First-principles data

[r²SCAN] WNb [P2_1/m, monoclinic]: electron-phonon resistivity at 300 K = 6 μΩ cm
[PBEsol] SrMgPt2Si2 [P-3m1, trigonal]: electron-phonon resistivity at 300 K = 16 μΩ cm
[PBEsol] TaWGe2Si2 [Cmmm, orthorhombic]: electron-phonon resistivity at 300 K = 13 μΩ cm
[PBEsol] Nb3Ta2Mo [Amm2, orthorhombic]: electron-phonon resistivity at 300 K = 16 μΩ cm
[r²SCAN] PdAuAgIn [P42/mmc]: electron-phonon resistivity at 300 K = 8 μΩ cm
[r²SCAN] LaIrNi [P-6m2, hexagonal] (remark: doubtful): electron-phonon resistivity at 300 K = 44 μΩ cm
[PBEsol] Mo6IrCu [P4/mmm]: electron-phonon resistivity at 300 K = 17 μΩ cm
[r²SCAN] CuTiSn [P6_3mc, hexagonal]: electron-phonon resistivity at 300 K = 45 μΩ cm
[PBEsol] TaHfRu6 [P4/mmm, tetragonal]: electron-phonon resistivity at 300 K = 21 μΩ cm
[PBEsol] PdCuAl2 [P4/mmm]: electron-phonon resistivity at 300 K = 7 μΩ cm
[PBEsol] MgY2Rh [P4/mmm, tetragonal]: electron-phonon resistivity at 300 K = 31 μΩ cm
[PBEsol] LaAu2Cd2 [I4/mmm]: electron-phonon resistivity at 300 K = 15 μΩ cm